an optimally tuned hybrid (PBE-based) run on Ba2YGaTe5 (Cmc21) finished: tuned SR EXX fraction = 41.3 %, second central moment of the Wannier function used in the tuning procedure = 3.50 Å²
an optimally tuned hybrid (PBE-based) run on MgZn3Se4 (I-42m) finished: tuned SR EXX fraction = 36.5 %, second central moment of the Wannier function used in the tuning procedure = 2.88 Å²
an optimally tuned hybrid (PBE-based) run on Au7P10I (P-31m) finished: tuned SR EXX fraction = 32.4 %, second central moment of the Wannier function used in the tuning procedure = 3.23 Å²
an optimally tuned hybrid (PBE-based) run on Na2PtH4 (I4/mmm) finished: tuned SR EXX fraction = 32.0 %, second central moment of the Wannier function used in the tuning procedure = 1.33 Å²
an optimally tuned hybrid (PBE-based) run on CsBiF6 (R-3) finished: tuned SR EXX fraction = 40.7 %, second central moment of the Wannier function used in the tuning procedure = 4.61 Å²
an optimally tuned hybrid (PBE-based) run on strontium aluminum niobate (Fm-3m) finished: tuned SR EXX fraction = 25.6 %, second central moment of the Wannier function used in the tuning procedure = 1.19 Å²
an optimally tuned hybrid (PBE-based) run on Hf2SnO6 (Cmmm) finished: tuned SR EXX fraction = 25.4 %, second central moment of the Wannier function used in the tuning procedure = 0.87 Å²
an optimally tuned hybrid (PBE-based) run on LiCuMgS2 (P3m1) finished: tuned SR EXX fraction = 27.0 %, second central moment of the Wannier function used in the tuning procedure = 0.61 Å²
an optimally tuned hybrid (PBE-based) run on MgZn2Se3 (I-4m2) finished: tuned SR EXX fraction = 40.5 %, second central moment of the Wannier function used in the tuning procedure = 2.25 Å²
an optimally tuned hybrid (PBE-based) run on Cs2RbBr3 (P4/mmm) finished: tuned SR EXX fraction = 50.3 %, second central moment of the Wannier function used in the tuning procedure = 2.05 Å²
an optimally tuned hybrid (PBE-based) run on RbZnP3O9 (R3) finished: tuned SR EXX fraction = 36.0 %, second central moment of the Wannier function used in the tuning procedure = 1.50 Å²
an optimally tuned hybrid (PBE-based) run on Hg3Ga4Se9 (C2) finished: tuned SR EXX fraction = 28.0 %, second central moment of the Wannier function used in the tuning procedure = 2.64 Å²